## a-HfO₂ (6.7 OH/nm²), reaction [C2H2N3]* + HfCl4 → Cl* + [C2H2N3]HfCl3* at a full inhibitor layer of 1,2,4-triazole (bound by triazole + OH* → C2H2N3* + H2O; 4.2 per nm²), slab cell with a surface area of 1.19 nm²
ωB97M-V//r2SCAN+rVV10 results
remark: not checked against measurements; from a constrained structure, not a true saddle; one patch of a glass that a learned potential made
TS energy relative to separated reactants: -1.09 eV
reaction barrier from the adsorbed state: 0.43 eV

## bare Ru(0001), reaction Ru(tmm)(CO)3 → C7H5O3Ru* + H* (by C-H scission; Ru(tmm)(CO)3 = tricarbonyl(trimethylenemethane)ruthenium) at a full inhibitor layer of acetone (bound by acetone → C3H5O* + ½ H2; 4.4 per nm²), less one molecule per cell,, 1.57 nm² cell
optB88-vdW//r2SCAN+rVV10 results
remark: not checked against measurements; a lower path may exist; an unconfirmed saddle; the inhibitors move aside, over an unknown barrier
TS energy relative to separated reactants: 0.03 eV
reaction barrier from the adsorbed state: 0.98 eV
ETS(inhibited) − ETS(uninhibited), each at its best site: 2.75 eV

## bare TiN(100) slab, reaction Ru(tmm)(CO)3 → Ru(tmm)(CO)2* + CO* (Ru(tmm)(CO)3 = tricarbonyl(trimethylenemethane)ruthenium) at a full inhibitor layer of diethyl disulfide (bound by Et2S2 → 2 C2H5S*; 2.8 per nm²), slab cell with a surface area of 1.78 nm²
rev-vdW-DF2//r2SCAN+rVV10 results
remark: not checked against measurements
TS energy relative to separated reactants: 2.11 eV
ETS(inhibited) − ETS(uninhibited), each at its best site: 2.41 eV
final-state energy with products adsorbed, relative to reactants at infinite separation: 0.90 eV

## amorphous SiO2 with 4.1 OH per nm², reaction Mo(CO)6 → Mo(CO)5* + CO at a full inhibitor layer of octylphosphonic acid (bound by OctPO3H2 + OH* → PC8H18O3* + H2O; 4.1 per nm²), less one molecule per cell,, 1.45 nm² cell
optB88-vdW//r2SCAN+rVV10 results
remark: not checked against measurements; an unconfirmed saddle; one patch of a glass that a learned potential made; the reference layer relaxed to a lower form; the slab has a lower form
TS energy relative to separated reactants: 1.26 eV
reaction barrier from the adsorbed state: 1.97 eV
ETS(inhibited) − ETS(uninhibited), each at its best site: 1.12 eV

## clean (111) surface of copper, reaction Ru(EtCp)(dmpd) → C14H19Ru* + H* (by C-H scission; Ru(EtCp)(dmpd) = (2,4-dimethylpentadienyl)(ethylcyclopentadienyl)ruthenium) at a full inhibitor layer of acetylacetone (enol) (bound by Hacac → C5H7O2* + ½ H2; 2.7 per nm²), less one molecule per cell,, slab cell with a surface area of 1.48 nm²
r2SCAN+rVV10 results
remark: not checked against measurements; the inhibitors move aside, over an unknown barrier
TS energy relative to separated reactants: 0.39 eV
reaction barrier from the adsorbed state: 1.54 eV
ETS(inhibited) − ETS(uninhibited), each at its best site: 0.46 eV
final-state energy with products adsorbed, relative to reactants at infinite separation: -0.57 eV

## clean (110) surface of tungsten, reaction [C3H4F3S]* + HfCl4 → Cl* + [C3H4F3S]HfCl3 at a full inhibitor layer of CF3C2H4SH (bound by CF3C2H4SH → C3H4SF3* + ½ H2; 6.1 per nm²), slab cell with a surface area of 1.48 nm²
rev-vdW-DF2//r2SCAN+rVV10 results
remark: not checked against measurements; a structure isn't fully relaxed; from a constrained structure, not a true saddle
TS energy relative to separated reactants: 4.66 eV
reaction barrier from the adsorbed state: 4.92 eV